Simulation summary

Calculations on the reaction Ge-Ge + H2O → Ge-OH + H-Ge of one molecule with one Ge-Ge bond in GeSe glass (at one representative 2.47 Å bond, attacked Ge coordinated to 2 Se and 2 Ge, leaving Ge coordinated to 2 Se and 2 Ge at 91°, 102° and 151° to that bond) with r²SCAN+rVV10 (remark: this method missed its lab check on reaction energies; a learned potential made the glass) yield a ΔG_rxn (25 °C, each gas at 1 bar) of 1.68 eV, a ΔG_rxn (400 °C, each gas at 1 bar) of 2.26 eV and a ΔG_rxn (900 °C, each gas at 1 bar) of 2.99 eV.
Calculations on the reaction Si-C + HBr → Si-Br + H-C of one molecule with one Si-C bond in bridged organosilica glass (SiCOH) with 25% CH₂ and 75% O bridges (simulated as Si₃₂C₁₆O₄₈H₃₂) (one site picked for a low-lying TS, d(Si–C) = 1.87 Å, attacked Si bound to 2 O + 2 C, leaving C to 2 H + 2 Si, ∠Si–C–X = 108°, 108°, 120°) with r²SCAN+rVV10 (remark: this method missed its lab check on reaction energies; the glass is a bond-switching model) yield a ΔG_rxn (25 °C, each gas at 1 bar) of 0.73 eV, a ΔG_rxn (400 °C, each gas at 1 bar) of 1.29 eV and a ΔG_rxn (900 °C, each gas at 1 bar) of 2.02 eV.
With r²SCAN+rVV10, we obtain for the reaction Hf-O + HCl → Hf-Cl + H-O of one molecule with one Hf-O bond in HfAl₂O₅ glass (one representative site: d(Hf–O) = 2.27 Å, attacked Hf neighbors 7 O, leaving O neighbors 3 Al + 1 Hf, ∠Hf–O–X = 79°, 100°, 125° from this bond) (remark: this method missed its lab check on reaction energies; a learned potential made the glass; other bonds change too; the search is unsure in glasses with a metal; the molecule falls apart with no barrier) a ΔG_rxn (25 °C, each gas at 1 bar) of 1.96 eV, a ΔG_rxn (400 °C, each gas at 1 bar) of 2.59 eV and a ΔG_rxn (900 °C, each gas at 1 bar) of 3.41 eV.
With r²SCAN+rVV10, we obtain for the reaction Y-O + H2 → Y-H + H-O of one molecule with one Y-O bond in Y₂O₃ glass (at one representative 2.29 Å Y–O bond, attacked Y coordinated by 6 O, leaving O by 4 Y at 99°, 114° and 120° to that bond) (remark: this method missed its lab check on reaction energies; a learned potential made the glass; other bonds change too; the search is unsure in glasses with a metal; the molecule splits at another bond first; the attacked bond doesn't fully break) a ΔG_rxn (25 °C, each gas at 1 bar) of 1.54 eV, a ΔG_rxn (400 °C, each gas at 1 bar) of 2.04 eV and a ΔG_rxn (900 °C, each gas at 1 bar) of 2.72 eV.
With r²SCAN+rVV10, we obtain for the reaction Si-O + CH3OH → Si-OCH3 + H-O of one molecule with one Si-O bond in La₂Si₂O₇ glass (one typical bond, r = 1.66 Å, θ(Si–O–Si) = 118°, nearest neighbors of attacked Si: 4 O, of leaving O: 2 Si) (remark: this method missed its lab check on reaction energies; a learned potential made the glass; other bonds change too; the search is unsure in glasses with a metal) a ΔG_rxn (25 °C, each gas at 1 bar) of 1.67 eV, a ΔG_rxn (400 °C, each gas at 1 bar) of 2.44 eV and a ΔG_rxn (900 °C, each gas at 1 bar) of 3.42 eV.
With r²SCAN+rVV10, we obtain for the reaction B-N + HBr → B-Br + H-N of one molecule with one B-N bond in H-containing amorphous SiBCN (8 at.% H, simulated as Si₂₈B₂₄N₅₄C₈H₁₀) (single 1.45 Å bond chosen for low ETS, 3 N around the attacked B, 1 H and 2 B around the leaving N, whose other bonds make 104° and 118° with this one) (remark: this method missed its lab check on reaction energies; the glass is a bond-switching model; this glass's gap and easiest reactions may be those of defects; the molecule splits at another bond first; the attacked bond doesn't fully break) a ΔG_rxn (25 °C, each gas at 1 bar) of -0.95 eV, a ΔG_rxn (400 °C, each gas at 1 bar) of -0.33 eV and a ΔG_rxn (900 °C, each gas at 1 bar) of 0.48 eV.
Calculations on the reaction Si-O + H2 → Si-H + H-O of one molecule with one Si-O bond in ZrSiO₄ glass (attack on the Si of one SiO4 unit, at a 1.67 Å bond selected for a low-lying product, leaving O shared by 1 Si and 2 Zr at 98° and 105° to that bond) with r²SCAN+rVV10 (remark: this method missed its lab check on reaction energies; a learned potential made the glass; the search is unsure in glasses with a metal) yield a ΔG_rxn (25 °C, each gas at 1 bar) of 1.03 eV, a ΔG_rxn (400 °C, each gas at 1 bar) of 1.51 eV and a ΔG_rxn (900 °C, each gas at 1 bar) of 2.16 eV.
Calculations on the reaction Si-Si + HCl → Si-Cl + H-Si of one molecule with one Si-Si bond in amorphous SiO_x network with stoichiometry x = 1.5 (represented by Si₄₄O₆₆) (at one representative 2.37 Å bond, attacked Si coordinated to 3 O and 1 Si, leaving Si coordinated to 2 O and 2 Si at 99°, 109° and 117° to that bond) with r²SCAN+rVV10 (remark: this method missed its lab check on reaction energies; the glass is a bond-switching model) yield a ΔG_rxn (25 °C, each gas at 1 bar) of -0.03 eV, a ΔG_rxn (400 °C, each gas at 1 bar) of 0.57 eV and a ΔG_rxn (900 °C, each gas at 1 bar) of 1.34 eV.
With r²SCAN+rVV10, we obtain for the reaction Si-O + HCl → Si-Cl + H-O of one molecule with one Si-O bond in Al₂SiO₅ glass (single site chosen for a low-energy product: bond length 1.61 Å, Si under attack bound to 4 O, departing O bound to 1 Si and 1 Al with a bond angle of 113°) (remark: this method missed its lab check on reaction energies; a learned potential made the glass; other bonds change too; the search is unsure in glasses with a metal; the molecule splits at another bond first) a ΔG_rxn (25 °C, each gas at 1 bar) of 0.58 eV, a ΔG_rxn (400 °C, each gas at 1 bar) of 1.15 eV and a ΔG_rxn (900 °C, each gas at 1 bar) of 1.86 eV.
Calculations on the reaction As-As + HF → As-F + H-As of one molecule with one As-As bond in amorphous As2Se3 (at one 2.46 Å bond picked as typical, with the attacked As bonded to 2 Se and 1 As, and the leaving As to 2 Se and 1 As at angles of 88° and 105° to the bond) with r²SCAN+rVV10 (remark: this method missed its lab check on reaction energies; a learned potential made the glass) yield a ΔG_rxn (25 °C, each gas at 1 bar) of 0.84 eV, a ΔG_rxn (400 °C, each gas at 1 bar) of 1.36 eV and a ΔG_rxn (900 °C, each gas at 1 bar) of 2.02 eV.
Calculations on the reaction Si-CH3 + CH3OH → Si-OCH3 + CH4 of one molecule with one Si-CH3 bond in porous low-k organosilicate glass (SiCOH) with two methyl groups per three Si atoms (simulated as Si₂₇C₁₈O₄₅H₅₄) (for one representative 1.83 Å Si–C bond, attacked Si coordinated by 3 O and 1 C, leaving C by 3 H and 1 Si, at 110°, 110° and 112° to the breaking bond) with r²SCAN+rVV10 (remark: this method missed its lab check on reaction energies; the glass is a bond-switching model) yield a ΔG of reaction with the byproduct outgassed at 25 °C, 1 bar per gas of -1.10 eV, a ΔG of reaction with the byproduct outgassed at 400 °C, 1 bar per gas of -0.97 eV and a ΔG of reaction with the byproduct outgassed at 900 °C, 1 bar per gas of -0.78 eV.
With r²SCAN+rVV10, we obtain for the reaction Mg-O + NH3 → Mg-NH2 + H-O of one molecule with one Mg-O bond in amorphous MgSiO3 (at one 1.97 Å bond picked for a low transition state, with the attacked Mg bonded to 4 O, and the leaving O to 1 Si and 2 Mg at angles of 91° and 141° to the bond) (remark: this method missed its lab check on reaction energies; a learned potential made the glass; other bonds change too; the search is unsure in glasses with a metal; the attacked bond doesn't fully break) a ΔG_rxn (25 °C, each gas at 1 bar) of 0.31 eV, a ΔG_rxn (400 °C, each gas at 1 bar) of 0.93 eV and a ΔG_rxn (900 °C, each gas at 1 bar) of 1.70 eV.